When gallium at the tin position (Ga$_{Sn}$) in AgSn$_{2}$ [Fm$\bar{3}$m, No. 225] (1 out of 16) is calculated with PBEsol (remark: doubtful), the density of states within about 0.4 eV of the Fermi level is 0.475 states/eV per atom.
When a sheet of AlGa3Te2SeS is calculated with revPBE+D3, the computed band gap is 1.0 eV.
When the (110) Ti$_{2}$PtZn surface [P4mm, No. 99] (film 6.8 angstroms in thickness) is calculated with LDA, the computed band gap is 0.0 eV.
We ran PBEsol on WMoSeTe$_{3}$ [P3m1, No. 156] (remark: doubtful: it includes the strain energy of another functional's geometry) and found that its formation energy is -0.2 eV/atom.
We ran r2SCAN on hexagonal close-packed Mg and found that its density of states within about 0.4 eV of the Fermi level is 0.354 states/eV per atom.
When platinum at the nickel position (Pt$_{Ni}$) in ThNi$_{2}$ [Fd$\bar{3}$m, No. 227] (1 out of 16) is calculated with vdW-DF-cx, the density of states within about 0.4 eV of the Fermi level is 1.018 states/eV per atom.
When nitrogen at the oxygen position (N$_{O}$) (site 3 of 6) in Mg$_{2}$CdZn$_{3}$O$_{6}$ [P3m1, No. 156] (1 out of 18) is calculated with PBE, the net spin moment of the cell is 1 μB and the largest spin moment on one atom is 0.511 μB.
We ran SevenNet-0 (machine-learned potential) on Na$_{2}$ZnGeO$_{4}$ [C222$_{1}$, No. 20] and found that its lowest optical phonon at the zone centre (negative if imaginary) is 50.07 cm⁻¹.
We ran r2SCAN on a neutral vacant silicon site (Va$_{Si}$) in A15 V$_{3}$Si [Pm$\bar{3}$n, No. 223] (cell size N$_{atoms}$ = 32) (remark: doubtful: the average over energy may be far from the value at the Fermi level itself, and can even change the other way) and found that its density of states within about 0.4 eV of the Fermi level is 1.176 states/eV per atom.
We ran PBE on TlIn [Imma, No. 74] and found that its formation energy is 0.0 eV/atom.
We ran r2SCAN on a neutral vacant nickel site (Va$_{Ni}$) (site 1 of 3) in Fe$_{3}$CoNi$_{8}$ [Cmmm, No. 65] (cell size N$_{atoms}$ = 24) and found that its density of states within about 0.4 eV of the Fermi level is 0.564 states/eV per atom, its spin polarisation near the Fermi level is -49.85 %, its net spin moment of the cell is 32.28 μB and its largest spin moment on one atom is 3.187 μB.
When the (010) surface of Ag3In2BiO6 [C2/m] (15.3 Å film) is calculated with r2SCAN (remark: doubtful: it includes the strain energy of another functional's geometry), the surface energy is 0.9 J/m2.
When TiTaRu4Al2 [P4/mmm] is calculated with SCAN (remark: doubtful), the density of states within about 0.4 eV of the Fermi level is 0.443 states/eV per atom.
When the (100) Ga$_{3}$NSb$_{2}$ surface [I$\bar{4}$m2, No. 119] (film 3.9 angstroms in thickness) is calculated with PBEsol, the surface energy is 0.3 J/m2.
We ran r2SCAN+rVV10 on Zn$_{4}$Se$_{3}$S [Pm$\bar{3}$m, No. 221] and found that its computed band gap is 0.0 eV.
When the (100) surface of Pd2Ni3 [C2/m] (11.2 Å film) is calculated with r2SCAN, the work function is 4.6 eV.